DFT results

crystal & case & method & remark & log10 of the backward rate constant in site⁻¹ s⁻¹ at 300 °C and unit coverages \\
\hline
HCOOH* → HCOO* + H* on Ru(10$\bar{1}$5) with 2.4 Me-amd per nm² & 1.69 nm² cell, Me-amd: N,N'-dimethylacetamidinate & harmonic transition-state theory on RPBE//rev-vdW-DF2 & - & 3.3 \\
decomposition of adsorbed Ir(cyclo[CCHCHCHCH])(1,5-cyclooctadiene) to adsorbed Ir(1,5-cyclooctadiene) and adsorbed cyclo[CCHCHCHCH] on the (100) surface of iridium & cod: 1,5-cyclooctadiene & harmonic transition-state theory on rev-vdW-DF2 & this method missed its lab check on barriers; only an estimate, as no saddle converged & 11.8 \\